When SrO₃ [Aea2] is calculated with TASK, the theoretical band gap is 3.69 eV. We ran PET-OMat-S (machine-learned potential) on Ti3HfAl2C2 [P3m1] and found that its shear modulus (Hill average) is 102.4 GPa, its Young's modulus (Hill average) is 244.7 GPa, its elastic constant C11 is 276.2 GPa, its elastic constant C12 is 66.67 GPa, its elastic constant C13 is 59.25 GPa and its elastic constant C33 is 277.3 GPa. We ran SevenNet-l3i5 (machine-learned potential) on RbLi2As [Fm-3m] (remark: doubtful: the cell is unstable against strain in DFT) and found that its elastic constant C11 is 56.27 GPa, its elastic constant C12 is 13.37 GPa and its elastic constant C44 is -47.03 GPa. We ran HISS on ordered ZrTiSi₀.₇₅Ge₀.₂₅ [I4mm] and found that its volume is 17.5 Å³/atom.